Simulation summary

1. zinc tin arsenide in Pmm2: r2SCAN0 (remark: doubtful: it includes the strain energy of another functional's geometry) energy relative to the I-42d order 0.227 meV/atom
2. cadmium germanium phosphide in Amm2: DFT (r2SCAN) (remark: doubtful: it includes the strain energy of another functional's geometry) energy relative to the I-42d order 135.1 meV/atom
3. Ta₂Co₂AlAs in Pmm2: MACE-MPA-0 (machine-learned potential) energy relative to the I-42d order -6.038 meV/atom
4. zinc germanium phosphide in Pmm2: SevenNet-l3i5 (machine-learned potential) energy relative to the I-42d order 12.76 meV/atom
5. magnesium germanium phosphide in Cm: DFT-PBEsol energy relative to the I-42d order 147.7 meV/atom
6. lithium thiogallate in Amm2: SOGGA energy relative to the I-42d order 130.3 meV/atom
7. In2SnSe in Pmm2: DFT-PBEsol energy relative to the I-42d order 34.20 meV/atom
8. CuAsN₂ in Fdd2, ordered, space group I4̄: WC (remark: doubtful: it includes the strain energy of another functional's geometry) energy relative to the I-42d order -0.013 meV/atom
9. silver indium selenide in Pmn2₁: hybrid DFT (HSE06) (remark: doubtful: it includes the strain energy of another functional's geometry) energy relative to the I-42d order 75.56 meV/atom
10. Ga₂GeTe in Aem2: DFT (r2SCAN) energy relative to the I-42d order 20.89 meV/atom
11. Hf₂RuPdP₂ in Ama2: WC (remark: doubtful: it includes the strain energy of another functional's geometry) energy relative to the I-42d order 4.911 meV/atom
12. Ga2SiSe in Cm: DFT-PBEsol energy relative to the I-42d order 53.80 meV/atom